DFT results

DFT (PBEsol) run on AuPd₂Zn, (110) slab, ~9 Å thick finished: work function Φ = 5.10 eV
DFT (PBEsol) run on AlFe₃V₂, (101) slab, ~11 Å thick ({310} of the parent cubic lattice), outermost Fe replaced by Co finished: work function Φ = 3.94 eV
DFT (PBEsol) run on Au₃Zn (112̄0) surface [P6̄m2], 4.4 Å thick layer finished: work function Φ = 4.86 eV
r2SCAN+rVV10 run on TiMnS4 [P2/m], sheet, 2 layers finished: work function Φ = 5.90 eV
N12 run on Co₆Pd (100) surface [I4/mmm], 6.3 Å thick layer finished: work function Φ = 4.16 eV
r2SCAN+rVV10 run on orthorhombic gersdorffite (AsNiS), (010) surface, 5.6 Å thick layer finished: work function Φ = 4.95 eV
DFT (r2SCAN) run on NbRh (110) surface [Pmma], 6.5 Å thick layer finished: work function Φ = 3.91 eV
hybrid DFT (HSE06) run on AgTi₂Zr₃ (110) surface [P4/mmm], 8.7 Å thick layer finished: work function Φ = 3.91 eV
hybrid DFT (HSE06) run on Ga₂YZn₂ (100) surface [I4/mmm], 8.1 Å thick layer finished: work function Φ = 4.16 eV
OFR2 run on AuInSc, (112̄0) slab, thickness of about 9 Å, with substitution of the outermost In by Ga finished: work function Φ = 4.12 eV
HSEsol run on AgAuMn (110) surface [I4mm], 9.4 Å thick layer finished: work function Φ = 4.43 eV
DFT (LDA) run on MgPtSc (001) surface [Pnma], 4.1 Å thick layer finished: work function Φ = 3.05 eV
OFR2 run on AgNiZn₄ (100) surface [C2/m], 8.6 Å thick layer finished: work function Φ = 3.68 eV
HISS+SOC run on AuCuMgY, (110) slab, ~7 Å thick finished: work function Φ = 3.28 eV
hybrid DFT (HSE06) run on Cu₅Mo (110) surface [P4/mmm], 7.2 Å thick layer finished: work function Φ = 4.24 eV
DFT (LDA) run on Au₂Pt (101̄0) surface [P3̄m1], 12.2 Å thick layer finished: work function Φ = 5.54 eV